Simulation summary

Formula & Space group & Case & Functional & Remark & Result \\
\hline
thermal ALD of RhSi on Si-terminated MnP-type RhSi(011) (axes b < a < c) from Rh(acac)(CO)2, then SiH3CH3 & - & doses: 10 Pa for 2 s then 100 Pa for 10 s, with 5 s purges, acac: acetylacetonate & a mean-field microkinetic model on RPBE//rev-vdW-DF2 (worse than guessing on published processes) & this model missed its lab check; growth from the precursor alone may be false; the precursor already loosens a ligand as it lands; the model has no sink for the precursor's carbon, so any that stays limits growth; no sign that the precursor is stable & ALD window upper limit (scan range 50–400 °C) 400 °C \\
Ti$_2$AlN & P6$_3$/mmc & vacancy-mediated Co diffusion, replacing aluminum, with an aluminum-site vacancy as its partner & RPBE on r2SCAN geometries & - & magnetic moment of Co at the transition state 0.98 Bohr magnetons \\
otherwise Cl-covered Si(001)-2×1 with rebonded SB steps & - & reaction CH3* + H* → CH4(g) (recombinative desorption) at two neighbouring rebonded atoms at a step's foot (Ge-CH3 and Ge-H), 4.73 nm² cell & HSE06-D3(BJ)//r2SCAN+rVV10 with a ωB97M-V cluster correction & r2SCAN+rVV10 missed its lab check on barriers; a state with two lone dangling bonds may have a lower, spin-polarized form & activation barrier 2.78 eV; E$_a$,rev (from adsorbed products) 1.41 eV \\
Cl at the asymmetric 104° grain boundary (2 -3 5)/(-1 0 -1) in MnP-type NiSi & - & lowest-energy decoration found, 3.16 solute atoms per nm² & r2SCAN + Landauer transport & this method missed its lab check on pure metals' clean boundaries; the solute changed the boundary's structure; a lower structure may exist; may not be converged & excess specific resistance relative to the clean boundary 0.4 fΩ m²; resistance-area product 2.34 fΩ m²; mean reflection coefficient for electrons arriving from the (2 $\bar{3}$ 5) grain 56.8 %; mean reflection coefficient for electrons arriving from the ($\bar{1}$ 0 $\bar{1}$) grain 60.0 %; Landauer–Büttiker conductance per unit area 0.2494 ×10¹⁵ S/m² \\